GLLB-SC gives Ba<sub>2</sub>GeAs<sub>2</sub> in P2<sub>1</sub>/c a theoretical E<sub>g</sub> (GLLB-SC) of 1.06 eV.